Relaxed structures from a DFT study of interstitial H near the interface of amorphous Al2O3 on amorphous SiO2

They can include metastable forms and reference structures, such as a clean host or a free molecule. Learned potentials proposed many of the starting structures, and made any amorphous part.

A periodic cell (Al52HO148Si35, net moment 1 μB), relaxed in r2SCAN:
236
Lattice="11 0 0 0 11 0 0 0 24.3453" pbc="T T T"
Al 2.394 8.404 0.046
Al 5.357 0.993 0.137
Al 2.504 2.905 0.146
O 2.88 6.335 0.201
Si 7.132 7.411 0.248
O 1.053 1.944 0.372
Si 8.904 5.147 0.414
O 4.201 8.693 0.358
O 4.08 2.156 0.513
Al 6.002 4.81 0.585
O 2.397 10.287 0.602
Al 0.892 0.205 0.761
Al 10.522 2.799 0.848
O 7.654 4.341 1.139
O 9.444 1.528 1.179
O 6.073 6.537 1.178
Al 9.855 7.755 1.234
O 8.096 8.305 1.248
Al 3.848 9.993 1.621
O 5.143 0.184 1.743
O 9.548 6.032 1.651
O 1.87 7.991 1.697
O 2.64 3.7 1.771
Al 2.387 6.308 1.936
O 5.439 4.105 2.079
Al 4.174 2.945 2.186
O 10.921 3.533 2.404
O 0.627 10.851 2.508
Al 8.512 1.261 2.57
O 10.52 8.522 2.607
Al 7.413 9.088 2.832
O 7.5 10.83 2.786
Al 5.436 6.771 2.917
O 5.798 8.463 2.946
Al 1.263 9.178 2.883
Al 7.135 4.104 3.001
Al 10.322 5.139 2.995
O 1.189 5.53 2.953
O 7.089 2.266 3.102
Al 1.519 3.677 3.201
O 3.691 6.428 3.185
O 3.073 9.857 3.189
Al 5.931 0.857 3.265
O 4.422 1.987 3.637
O 8.762 4.375 3.692
Al 0.327 0.864 3.922
O 1.663 1.986 3.895
O 6.372 5.609 3.928
O 9.607 1.35 3.969
O 8.384 8.376 4.09
O 10.169 6.258 4.332
Al 10.198 7.987 4.337
O 2.766 4.062 4.44
O 0.983 8.536 4.521
Al 3.869 10.268 4.696
O 5.552 10.822 4.683
Al 3.032 5.749 4.784
Al 3.162 2.329 4.994
Al 9.417 2.366 5.411
O 10.882 3.314 5.41
Al 9.134 5.181 5.351
O 0.252 10.886 5.455
O 2.999 0.522 5.605
O 3.562 8.787 5.629
O 4.412 5.699 5.822
Al 6.226 5.933 5.762
Al 7.889 8.209 5.804
O 8.007 6.382 6.014
Al 1.873 8.315 5.981
O 8.38 3.639 6.063
O 1.996 6.575 6.133
O 7.978 10.034 6.111
Al 6.506 0.024 6.229
O 6.106 7.723 6.163
O 9.842 8.34 6.185
Al 9.699 10.419 6.443
Al 1.598 0.141 6.59
O 6.558 1.663 6.61
O 9.501 1.227 6.74
O 3.538 2.95 6.689
O 10.302 5.471 6.733
Al 4.73 8.508 6.907
Al 10.995 3.921 7.026
O 6.108 4.59 7.028
Al 7.118 3.161 7.16
Al 4.345 4.542 7.269
O 5.599 9.987 7.263
O 1.686 9.505 7.356
Al 9.819 6.906 7.617
O 1.274 1.448 7.704
O 1.563 4.226 7.684
Al 1.85 5.939 7.859
O 10.126 10.472 8.188
Al 10.514 1.306 8.336
Al 2.528 2.796 8.253
O 3.56 5.876 8.337
O 10.139 3.104 8.376
O 0.467 6.968 8.457
O 8.757 8.115 8.516
O 3.994 8.747 8.537
O 8.719 5.691 8.757
O 7.37 3.288 8.963
O 4.258 3.611 8.979
Al 2.425 9.383 9.021
Al 5.707 9.611 9.006
Al 8.933 9.707 9.228
Al 8.992 4.042 9.346
O 7.322 10.395 9.322
Al 7.742 6.993 9.412
O 6.22 7.919 9.627
O 5.052 0.122 9.719
Al 5.838 3.648 9.837
O 1.929 2.722 9.941
O 2.425 10.858 9.974
Al 3.724 5.332 10.131
O 10.833 1.03 10.18
O 1.759 5.452 10.156
Al 0.681 6.878 10.237
O 1.895 8.209 10.312
O 5.624 5.29 10.397
Al 6.668 0.65 10.515
Al 1.579 1.236 10.822
O 9.516 9.866 10.84
O 8.293 1.229 10.929
O 9.796 4.151 10.893
O 5.914 2.407 11.111
O 7.782 6.743 11.145
O 4.005 6.864 11.129
Al 4.026 10.829 11.114
Si 9.65 0.413 11.209
Al 5.862 6.971 11.23
O 10.321 7.252 11.18
Al 1.513 3.956 11.269
Si 2.934 7.981 11.626
O 3.321 4.151 11.681
O 3.694 9.321 11.88
O 5.815 10.917 11.945
O 3.084 0.979 12.074
Si 9.06 7.075 12.149
O 0.942 2.367 12.198
O 7.598 3.984 12.227
Si 9.181 4.289 12.388
Si 6.439 2.968 12.602
O 0.903 4.96 12.594
O 10.187 0.618 12.721
O 1.997 7.381 12.777
O 6.022 7.771 12.793
O 9.265 5.751 13.05
O 8.593 8.253 13.148
Si 10.785 2.007 13.319
O 5.314 3.877 13.33
Si 3.706 4.03 13.278
O 9.729 3.195 13.411
Si 6.101 0.248 13.504
O 6.861 1.696 13.515
Si 1.64 5.985 13.566
Si 3.244 1.107 13.708
Si 7.096 8.416 13.801
O 3.118 2.693 14.007
O 3.071 5.313 14.042
O 6.906 10.021 14.128
O 4.659 0.501 14.189
O 2.136 0.212 14.457
O 0.679 6.408 14.772
O 0.163 1.75 14.86
O 7.054 7.721 15.261
Si 1.066 0.639 15.599
O 0.238 10.384 16.141
Si 10.985 6.528 16.206
O 9.806 5.437 16.449
O 10.341 8 16.433
O 1.841 1.311 16.823
Si 6.873 7.836 16.855
H 5.107 0.45 17.148
O 5.404 7.28 17.244
O 1.142 6.294 17.299
Si 10.686 9.348 17.253
O 7.093 9.412 17.308
O 8.161 1.189 17.608
O 7.806 6.728 17.576
O 1.711 3.748 17.67
Si 8.852 5.521 17.766
O 3.212 8.323 17.918
O 8.206 4.016 17.968
O 9.444 9.979 18.049
Si 1.873 2.223 18.133
Si 7.962 10.589 18.076
Si 1.865 5.24 18.263
O 3.424 5.687 18.282
Si 4.222 7.109 18.297
O 0.721 8.997 18.428
Si 8.018 2.52 18.598
O 3.303 2.011 18.869
O 9.763 6.063 19.001
Si 2.21 8.994 18.987
O 0.75 1.716 19.211
O 6.53 2.289 19.237
O 2.637 10.508 19.252
O 7.287 10.765 19.553
O 1.125 5.22 19.716
O 4.721 7.266 19.85
Si 3.335 0.782 19.928
O 9.06 2.42 19.863
O 4.837 0.405 20.243
Si 6.341 0.95 20.156
Si 10.684 5.726 20.292
O 2.333 8.109 20.341
Si 0.801 1.386 20.817
O 9.733 4.692 21.086
Si 3.662 7.518 21.061
O 2.385 1.208 21.197
Si 9.589 3.122 21.24
O 10.966 0.095 21.289
O 0.007 6.82 21.401
O 0.084 2.599 21.601
O 6.645 1.335 21.665
O 3.369 6.191 21.922
O 4.3 8.627 22.05
O 9.922 8.959 22.138
O 8.576 2.825 22.46
Si 10.111 10.499 22.549
Si 0.024 7.864 22.619
O 8.679 0.212 22.748
Si 7.723 1.503 22.838
O 1.533 8.359 22.92
O 2.492 4.062 23.25
Si 3.43 5.36 23.304
Si 5.058 9.143 23.346
O 5.132 10.716 23.371
O 6.473 8.358 23.504
O 4.962 4.905 23.602
O 8.012 6.227 23.88
O 10.848 10.504 23.969
O 10.511 7.352 24.066
O 6.884 1.727 24.197
O 10.019 4.17 24.226

A periodic cell (Al52HO148Si35, charge +1), relaxed in r2SCAN:
236
Lattice="11 0 0 0 11 0 0 0 24.3453" pbc="T T T"
Al 2.393 8.389 0.037
Al 2.511 2.908 0.139
Al 5.36 0.995 0.153
O 2.876 6.339 0.193
Si 7.122 7.412 0.244
O 1.058 1.949 0.369
Si 8.9 5.151 0.412
O 4.199 8.688 0.37
O 4.084 2.161 0.523
Al 6.003 4.814 0.59
O 2.39 10.28 0.597
Al 0.893 0.208 0.743
Al 10.524 2.806 0.834
O 7.654 4.345 1.149
O 9.442 1.539 1.165
O 6.068 6.543 1.186
Al 9.842 7.766 1.221
O 8.08 8.309 1.249
O 9.547 6.04 1.646
Al 3.839 9.996 1.614
O 1.854 7.981 1.688
O 5.135 0.183 1.76
O 2.642 3.714 1.765
Al 2.383 6.301 1.927
O 5.439 4.117 2.094
Al 4.174 2.954 2.188
O 10.919 3.542 2.393
Al 8.496 1.266 2.543
O 0.626 10.854 2.491
O 10.503 8.537 2.595
Al 7.401 9.095 2.825
O 7.486 10.837 2.787
Al 5.437 6.773 2.918
Al 1.254 9.181 2.859
Al 7.13 4.109 3.002
Al 10.323 5.147 2.988
O 1.192 5.535 2.97
O 5.793 8.464 2.978
O 7.084 2.27 3.119
Al 1.516 3.678 3.189
O 3.691 6.428 3.178
O 3.07 9.846 3.187
Al 5.928 0.855 3.28
O 4.419 1.984 3.639
O 8.762 4.369 3.694
Al 0.314 0.869 3.892
O 9.595 1.349 3.942
O 1.653 1.987 3.885
O 6.375 5.625 3.951
O 8.373 8.409 4.099
O 10.142 6.277 4.316
Al 10.184 8.003 4.316
O 2.77 4.052 4.426
O 0.976 8.542 4.502
Al 3.871 10.268 4.683
O 5.551 10.837 4.729
Al 3.037 5.737 4.757
Al 3.151 2.322 4.974
Al 9.106 5.203 5.329
Al 9.393 2.388 5.36
O 10.867 3.315 5.387
O 0.233 10.887 5.427
O 2.989 0.515 5.594
O 3.581 8.802 5.653
O 4.407 5.686 5.819
Al 6.209 5.96 5.785
Al 7.869 8.229 5.806
Al 1.886 8.307 5.936
O 7.993 6.405 6.027
O 8.359 3.651 6.054
O 1.995 6.572 6.099
O 6.096 7.759 6.234
O 9.827 8.359 6.17
O 7.935 10.039 6.156
Al 6.472 0.044 6.294
Al 9.677 10.429 6.387
Al 1.58 0.128 6.556
O 9.464 1.236 6.694
O 6.505 1.678 6.708
O 3.517 2.948 6.673
O 10.287 5.481 6.708
Al 10.962 3.926 6.994
Al 4.727 8.57 6.959
O 6.104 4.617 7.077
Al 7.115 3.183 7.166
Al 4.332 4.533 7.257
O 1.684 9.483 7.323
O 5.537 10.073 7.396
Al 9.81 6.927 7.569
O 1.253 1.436 7.672
O 1.528 4.231 7.655
Al 1.822 5.941 7.805
O 10.138 10.472 8.126
Al 2.486 2.8 8.205
Al 10.491 1.302 8.267
O 3.518 5.852 8.333
O 10.124 3.092 8.352
O 0.459 6.986 8.429
O 8.743 8.114 8.497
O 4.005 8.745 8.616
O 8.738 5.678 8.759
O 7.38 3.257 8.985
O 4.243 3.578 8.959
Al 2.386 9.327 8.972
Al 5.744 9.568 9.122
Al 8.928 9.726 9.14
O 7.348 10.526 9.189
Al 9.01 4.036 9.349
Al 7.788 6.979 9.435
O 6.274 7.919 9.662
Al 5.819 3.649 9.799
O 1.879 2.735 9.888
O 2.448 10.856 9.861
O 10.804 0.968 10.129
Al 3.671 5.313 10.12
O 1.707 5.456 10.167
Al 0.641 6.879 10.213
O 1.855 8.218 10.314
Al 6.805 0.774 10.38
O 5.578 5.264 10.39
O 5.287 10.806 10.383
Al 1.493 1.266 10.751
O 9.46 9.817 10.777
O 9.857 4.115 10.882
O 8.339 1.211 11.014
O 5.916 2.32 11.039
O 3.977 6.861 11.098
Al 3.732 10.72 11.137
Si 9.675 0.335 11.207
Al 1.429 3.963 11.242
O 7.76 6.654 11.153
Al 5.845 6.916 11.218
O 10.277 7.201 11.169
O 3.275 4.131 11.632
Si 2.881 7.928 11.636
O 2.833 0.925 12.014
O 3.586 9.277 12.006
O 0.856 2.386 12.12
O 7.605 3.936 12.082
Si 9.033 7 12.159
Si 9.186 4.221 12.363
Si 6.45 2.94 12.527
O 0.866 4.891 12.638
O 10.271 0.517 12.695
O 1.925 7.303 12.743
O 5.986 7.734 12.756
O 9.245 5.671 13.054
O 8.568 8.188 13.136
O 5.315 3.854 13.221
Si 3.701 4.017 13.214
Si 10.781 1.955 13.283
O 6.935 1.71 13.429
O 9.653 3.081 13.384
O 4.703 0.464 13.553
Si 3.224 1.088 13.609
Si 1.613 5.929 13.58
Si 7.054 8.457 13.712
O 6.895 10.089 13.695
O 3.147 2.661 13.933
O 3.077 5.283 14.007
Si 6.205 0.454 14.175
O 2.302 0.191 14.559
O 0.253 1.704 14.791
O 0.686 6.384 14.793
O 6.958 7.941 15.238
Si 1.136 0.627 15.613
O 6.101 0.715 15.748
O 0.296 10.365 16.115
H 6.831 1.115 16.245
Si 10.993 6.532 16.228
O 10.341 8.006 16.432
O 9.832 5.421 16.462
Si 6.853 7.883 16.846
O 1.816 1.343 16.855
O 5.401 7.301 17.247
Si 10.711 9.357 17.243
O 1.155 6.327 17.315
O 7.111 9.415 17.398
O 7.805 6.727 17.454
O 8.117 1.209 17.612
O 1.748 3.779 17.678
Si 8.84 5.532 17.749
O 3.227 8.371 17.935
O 8.187 4.028 17.968
O 9.483 10.043 18.02
Si 7.985 10.594 18.134
Si 1.886 2.259 18.162
Si 1.87 5.269 18.283
O 3.424 5.729 18.317
Si 4.227 7.148 18.315
O 0.725 8.999 18.429
Si 8.004 2.547 18.631
O 3.318 2.017 18.88
O 9.716 6.098 18.997
Si 2.208 9.013 19.007
O 0.759 1.777 19.245
O 6.521 2.304 19.266
O 2.603 10.53 19.3
O 7.339 10.806 19.613
O 1.088 5.233 19.71
Si 3.34 0.796 19.95
O 9.059 2.428 19.873
O 4.738 7.306 19.863
O 4.845 0.39 20.231
Si 6.34 0.966 20.192
Si 10.65 5.748 20.281
O 2.33 8.102 20.343
Si 0.814 1.425 20.845
O 9.706 4.708 21.072
Si 3.664 7.528 21.068
O 2.402 1.252 21.221
O 10.988 0.122 21.298
Si 9.579 3.14 21.256
O 10.979 6.841 21.386
O 0.07 2.621 21.634
O 6.607 1.36 21.705
O 3.382 6.192 21.916
O 4.273 8.642 22.068
O 9.916 8.986 22.118
O 8.551 2.853 22.466
Si 10.111 10.521 22.54
Si 0.005 7.881 22.606
O 8.681 0.243 22.728
Si 7.716 1.522 22.855
O 1.517 8.358 22.92
O 2.494 4.063 23.243
Si 3.432 5.36 23.297
Si 5.051 9.147 23.356
O 5.128 10.718 23.391
O 6.463 8.356 23.499
O 4.961 4.905 23.61
O 7.995 6.223 23.881
O 10.476 7.364 24.046
O 10.833 10.51 23.969
O 6.893 1.723 24.23
O 10.016 4.18 24.219

A periodic cell (Al52HO148Si35, charge +1), relaxed in r2SCAN:
236
Lattice="11 0 0 0 11 0 0 0 24.3453" pbc="T T T"
Al 2.406 8.398 0.04
Al 2.516 2.92 0.135
Al 5.367 1.005 0.153
O 2.885 6.351 0.187
Si 7.13 7.409 0.243
O 1.067 1.958 0.376
Si 8.909 5.15 0.409
O 4.214 8.696 0.376
O 4.083 2.163 0.521
Al 6.013 4.809 0.584
O 2.408 10.288 0.6
Al 0.913 0.215 0.75
Al 10.529 2.807 0.837
O 7.664 4.346 1.148
O 9.436 1.549 1.165
O 6.076 6.539 1.184
Al 9.847 7.772 1.22
O 8.084 8.309 1.249
O 9.558 6.044 1.64
Al 3.852 10 1.621
O 1.862 7.985 1.688
O 5.144 0.191 1.76
O 2.652 3.726 1.762
Al 2.39 6.303 1.924
O 5.449 4.112 2.088
Al 4.178 2.954 2.187
O 10.924 3.542 2.396
Al 8.498 1.264 2.545
O 0.634 10.852 2.493
O 10.509 8.536 2.597
Al 7.404 9.092 2.825
O 7.489 10.834 2.789
Al 5.443 6.769 2.916
Al 1.26 9.179 2.863
Al 7.136 4.105 2.999
Al 10.33 5.148 2.983
O 1.196 5.536 2.963
O 5.795 8.462 2.976
O 7.088 2.268 3.122
Al 1.522 3.679 3.183
O 3.697 6.424 3.177
O 3.077 9.844 3.189
Al 5.931 0.855 3.285
O 4.422 1.984 3.639
O 8.769 4.367 3.688
Al 0.318 0.868 3.895
O 9.597 1.339 3.942
O 1.66 1.983 3.874
O 6.381 5.62 3.949
O 8.376 8.397 4.096
O 10.148 6.27 4.317
Al 10.189 7.997 4.315
O 2.768 4.048 4.427
O 0.983 8.535 4.504
Al 3.872 10.261 4.687
O 5.551 10.832 4.73
Al 3.044 5.73 4.757
Al 3.15 2.314 4.971
Al 9.108 5.19 5.324
Al 9.39 2.368 5.365
O 10.871 3.279 5.395
O 0.23 10.878 5.427
O 2.984 0.507 5.593
O 3.585 8.792 5.652
O 4.414 5.668 5.818
Al 6.214 5.944 5.785
Al 7.87 8.216 5.802
Al 1.891 8.295 5.94
O 8.358 3.637 6.049
O 8 6.393 6.029
O 2.003 6.56 6.099
O 6.099 7.744 6.227
O 9.829 8.349 6.167
O 7.932 10.023 6.154
Al 6.473 0.03 6.296
Al 9.675 10.408 6.386
Al 1.577 0.113 6.556
O 9.451 1.215 6.697
O 6.503 1.665 6.705
O 3.518 2.932 6.671
O 10.291 5.461 6.7
Al 10.961 3.904 6.996
Al 4.733 8.556 6.955
O 6.11 4.603 7.079
Al 7.117 3.167 7.168
Al 4.338 4.511 7.256
O 1.69 9.471 7.325
O 5.542 10.056 7.401
Al 9.806 6.905 7.561
O 1.244 1.417 7.673
O 1.527 4.21 7.652
Al 1.823 5.919 7.803
O 10.133 10.45 8.124
Al 2.484 2.777 8.2
Al 10.478 1.282 8.263
O 3.521 5.822 8.329
O 10.117 3.075 8.351
O 0.456 6.966 8.418
O 8.742 8.092 8.494
O 4.01 8.717 8.61
O 8.734 5.654 8.748
O 7.374 3.224 8.994
O 4.244 3.546 8.963
Al 2.401 9.319 8.974
Al 5.733 9.545 9.13
Al 8.928 9.702 9.143
O 7.345 10.501 9.21
Al 9 4.015 9.348
Al 7.786 6.955 9.428
O 6.273 7.893 9.668
Al 5.815 3.603 9.817
O 1.876 2.707 9.88
O 2.462 10.845 9.861
O 10.766 0.951 10.124
Al 3.67 5.274 10.108
O 1.702 5.432 10.15
Al 0.642 6.86 10.199
O 1.858 8.197 10.303
Al 6.793 0.734 10.411
O 5.578 5.223 10.39
O 5.267 10.789 10.381
Al 1.458 1.239 10.731
O 9.466 9.784 10.78
O 9.819 4.08 10.891
O 8.309 1.156 11.091
O 5.91 2.287 11.075
O 7.762 6.608 11.142
O 3.973 6.82 11.083
Si 9.664 0.298 11.225
Al 1.419 3.944 11.227
Al 5.841 6.866 11.207
O 10.278 7.163 11.16
Al 3.73 10.716 11.187
O 3.263 4.106 11.624
Si 2.885 7.896 11.619
O 2.679 0.827 12.048
O 3.611 9.231 11.99
O 0.823 2.395 12.084
O 7.591 3.89 12.134
Si 9.036 6.952 12.146
Si 9.173 4.179 12.381
Si 6.425 2.91 12.575
O 0.851 4.881 12.617
O 10.299 0.486 12.697
O 1.927 7.284 12.731
O 5.982 7.644 12.762
O 9.241 5.636 13.058
O 8.57 8.146 13.119
O 5.295 3.861 13.228
Si 3.684 3.999 13.207
O 4.676 0.449 13.317
Si 10.795 1.937 13.271
O 9.653 3.044 13.404
O 6.858 1.704 13.541
O 6.869 10.048 13.541
Si 3.195 1.053 13.591
Si 1.596 5.913 13.565
Si 7.052 8.42 13.666
O 3.148 2.624 13.906
O 3.048 5.252 14.007
Si 6.124 0.357 14.089
O 2.405 0.169 14.661
O 0.341 1.69 14.751
O 0.665 6.377 14.771
O 6.954 8.01 15.225
Si 1.182 0.636 15.641
O 5.885 0.427 15.666
O 0.311 10.392 16.134
Si 10.994 6.553 16.212
H 6.111 10.668 16.226
O 10.361 8.035 16.409
O 9.822 5.462 16.47
Si 6.869 7.958 16.834
O 1.8 1.383 16.893
Si 10.722 9.37 17.245
O 1.167 6.361 17.289
O 5.42 7.389 17.255
O 7.085 9.55 17.311
O 7.837 6.833 17.463
O 8.217 1.272 17.651
O 1.776 3.827 17.683
Si 8.838 5.596 17.761
O 8.168 4.105 17.989
O 3.251 8.449 17.953
O 9.469 10.017 18.017
Si 8.019 10.683 18.119
Si 1.89 2.311 18.187
Si 1.887 5.323 18.273
O 3.437 5.797 18.298
Si 4.242 7.214 18.32
O 0.733 9.016 18.436
Si 8.018 2.606 18.631
O 3.322 2.056 18.899
O 9.722 6.151 19.006
Si 2.211 9.057 19.027
O 0.763 1.856 19.28
O 6.53 2.334 19.252
O 2.575 10.577 19.345
O 7.331 10.83 19.587
O 1.104 5.294 19.699
O 9.06 2.512 19.889
O 4.755 7.343 19.867
Si 3.339 0.841 19.974
O 4.847 0.422 20.225
Si 6.345 0.998 20.175
Si 10.667 5.804 20.281
O 2.343 8.125 20.346
Si 0.819 1.48 20.874
O 9.742 4.769 21.098
Si 3.675 7.549 21.072
O 2.412 1.315 21.247
O 0.017 0.154 21.306
Si 9.575 3.204 21.276
O 10.997 6.91 21.37
O 6.617 1.381 21.691
O 0.05 2.65 21.679
O 3.395 6.206 21.911
O 4.276 8.659 22.078
O 9.915 9.033 22.127
O 8.516 2.931 22.465
Si 10.125 10.568 22.545
Si 0.008 7.927 22.608
O 8.711 0.321 22.723
Si 7.714 1.576 22.846
O 1.522 8.391 22.928
O 2.502 4.076 23.239
Si 3.442 5.371 23.293
Si 5.066 9.154 23.362
O 5.157 10.723 23.393
O 6.472 8.351 23.495
O 4.969 4.911 23.606
O 8.004 6.221 23.879
O 10.475 7.389 24.038
O 10.843 10.538 23.975
O 6.885 1.761 24.219
O 10.031 4.183 24.221

A periodic cell (Al52HO148Si35, net moment 1 μB), relaxed in r2SCAN:
236
Lattice="11 0 0 0 11 0 0 0 24.3453" pbc="T T T"
Al 2.396 8.445 0.03
Al 5.345 1.02 0.103
Al 2.491 2.933 0.119
O 2.884 6.375 0.182
Si 7.134 7.459 0.227
O 1.033 1.971 0.343
O 4.197 8.747 0.3
Si 8.918 5.213 0.413
O 4.065 2.177 0.483
Al 6.009 4.845 0.561
O 2.387 10.331 0.589
Al 0.876 0.235 0.765
Al 10.511 2.844 0.832
O 7.666 4.386 1.114
O 9.433 1.575 1.17
O 6.081 6.574 1.157
Al 9.859 7.818 1.221
O 8.096 8.359 1.225
Al 3.844 10.027 1.593
O 5.143 0.21 1.712
O 2.637 3.721 1.748
O 9.533 6.1 1.66
O 1.884 8.033 1.685
Al 2.389 6.346 1.914
O 5.444 4.128 2.048
Al 4.174 2.969 2.152
O 10.917 3.563 2.398
O 0.629 10.888 2.512
Al 8.506 1.292 2.561
O 10.526 8.562 2.602
Al 7.413 9.119 2.816
O 7.495 10.861 2.775
O 1.192 5.563 2.924
Al 5.44 6.799 2.896
O 5.799 8.491 2.928
Al 1.268 9.214 2.873
Al 7.137 4.132 2.978
Al 10.324 5.177 2.976
O 7.085 2.297 3.089
Al 5.926 0.884 3.241
Al 1.521 3.706 3.176
O 3.695 6.455 3.165
O 3.079 9.887 3.167
O 4.417 2.012 3.608
O 8.762 4.411 3.672
Al 0.321 0.9 3.921
O 1.661 2.017 3.877
O 6.368 5.632 3.909
O 9.596 1.368 3.963
O 8.384 8.393 4.069
O 10.182 6.28 4.327
Al 10.202 8.009 4.322
O 2.764 4.09 4.418
O 0.988 8.562 4.508
Al 3.869 10.292 4.676
O 5.549 10.85 4.664
Al 3.037 5.773 4.761
Al 3.156 2.352 4.968
Al 9.134 5.196 5.332
Al 9.406 2.367 5.414
O 10.88 3.294 5.415
O 0.244 10.909 5.447
O 2.993 0.541 5.585
O 3.563 8.806 5.605
Al 6.224 5.947 5.744
O 4.41 5.72 5.809
Al 7.887 8.223 5.781
O 8.374 3.652 6.046
O 8.008 6.397 6.002
Al 1.877 8.332 5.962
O 1.996 6.592 6.112
O 6.106 7.738 6.137
O 7.972 10.044 6.096
Al 6.501 0.038 6.212
O 9.84 8.357 6.17
Al 9.694 10.424 6.434
Al 1.596 0.154 6.574
O 6.553 1.675 6.6
O 9.483 1.229 6.743
O 3.529 2.966 6.665
O 10.303 5.473 6.715
Al 4.729 8.521 6.881
Al 10.987 3.921 7.019
O 6.104 4.603 7.011
Al 7.113 3.175 7.146
Al 4.341 4.55 7.25
O 5.595 9.999 7.246
O 1.685 9.515 7.338
Al 9.815 6.91 7.595
O 1.269 1.453 7.695
O 1.554 4.232 7.674
Al 1.84 5.946 7.827
Al 2.523 2.802 8.235
O 10.126 10.472 8.179
Al 10.508 1.307 8.329
O 3.543 5.868 8.323
O 10.133 3.106 8.37
O 0.46 6.967 8.444
O 8.764 8.115 8.506
O 3.988 8.745 8.512
O 8.717 5.689 8.736
O 7.362 3.293 8.951
O 4.252 3.603 8.958
Al 2.418 9.379 9.003
Al 5.704 9.604 8.985
Al 8.938 9.705 9.221
Al 8.983 4.043 9.334
O 7.32 10.379 9.315
Al 7.744 6.992 9.39
O 6.213 7.903 9.589
O 5.051 0.108 9.712
Al 5.827 3.63 9.825
O 1.925 2.721 9.924
O 2.422 10.853 9.955
Al 3.705 5.317 10.112
O 10.829 1.026 10.171
O 1.742 5.446 10.16
Al 0.666 6.873 10.225
O 1.879 8.208 10.298
O 5.607 5.272 10.382
Al 6.667 0.629 10.509
Al 1.578 1.234 10.802
O 9.517 9.861 10.837
O 8.29 1.218 10.92
O 9.788 4.16 10.88
O 5.912 2.38 11.096
O 7.768 6.734 11.123
O 3.985 6.857 11.089
Al 4.014 10.815 11.098
Si 9.65 0.409 11.204
Al 5.838 6.951 11.179
O 10.309 7.247 11.179
Al 1.508 3.951 11.261
Si 2.92 7.97 11.607
O 3.323 4.134 11.661
O 3.678 9.311 11.866
O 5.82 10.879 11.936
O 3.077 0.97 12.056
Si 9.038 7.065 12.137
O 0.937 2.365 12.174
O 7.59 3.961 12.209
Si 9.168 4.283 12.374
Si 6.444 2.931 12.588
O 0.915 4.942 12.606
O 10.188 0.619 12.716
O 5.97 7.755 12.738
O 1.996 7.365 12.767
O 9.246 5.743 13.042
O 8.54 8.225 13.147
Si 10.787 2.014 13.303
O 5.317 3.834 13.316
Si 3.714 4.005 13.255
O 9.719 3.19 13.393
Si 6.081 0.219 13.496
O 6.865 1.656 13.499
Si 1.672 5.965 13.563
Si 3.225 1.094 13.693
Si 7.03 8.363 13.773
O 3.105 2.681 13.989
O 3.117 5.306 14.014
O 4.641 0.487 14.17
O 6.854 9.971 14.15
O 2.112 0.2 14.434
O 0.184 1.79 14.841
O 0.758 6.357 14.811
O 6.915 7.675 15.233
Si 1.035 0.634 15.572
H 7.007 10.144 16.122
O 0.136 10.411 16.065
Si 0.065 6.506 16.239
Si 6.579 6.501 16.302
O 10.433 7.977 16.415
O 9.884 5.436 16.517
O 1.815 1.241 16.826
O 6.848 10.46 17.018
O 5.196 6.776 17.091
Si 10.66 9.361 17.203
O 1.172 6.259 17.377
O 7.701 6.528 17.482
O 8.598 1.396 17.728
O 1.572 3.664 17.7
Si 8.925 5.548 17.825
O 3.185 8.15 17.84
O 9.299 9.855 17.896
Si 8.05 10.869 18.008
Si 1.818 2.143 18.144
O 8.386 4.059 18.11
Si 1.767 5.129 18.347
Si 4.142 6.905 18.278
O 0.76 9.15 18.367
O 3.324 5.51 18.484
Si 8.21 2.605 18.738
O 3.262 1.996 18.863
Si 2.265 8.967 18.891
O 9.706 6.204 19.092
O 2.88 10.423 19.138
O 0.73 1.578 19.229
O 6.663 2.357 19.199
O 7.399 10.885 19.514
O 0.975 5.106 19.76
O 4.722 7.221 19.78
Si 3.399 0.741 19.887
Si 6.437 1.043 20.142
O 9.145 2.457 20.057
O 4.924 0.535 20.255
O 2.344 8.115 20.278
Si 10.613 5.75 20.365
Si 0.829 1.376 20.851
Si 3.682 7.533 21.001
O 2.404 1.055 21.161
O 9.68 4.737 21.216
O 10.873 0.223 21.433
Si 9.726 3.153 21.393
O 0.056 6.834 21.434
O 6.773 1.478 21.64
O 0.282 2.716 21.581
O 3.373 6.235 21.903
O 4.342 8.657 21.965
O 9.943 8.97 22.132
Si 0.058 7.9 22.626
Si 10.046 10.492 22.63
O 8.834 2.682 22.653
O 8.561 0.08 22.859
Si 7.77 1.484 22.893
O 1.56 8.426 22.894
O 2.502 4.099 23.234
Si 3.436 5.4 23.282
Si 5.062 9.183 23.283
O 5.148 10.758 23.31
O 6.47 8.392 23.476
O 4.971 4.949 23.578
O 8.034 6.286 23.865
O 10.562 7.389 24.08
O 10.785 10.47 24.054
O 6.868 1.77 24.201
O 10.065 4.264 24.247
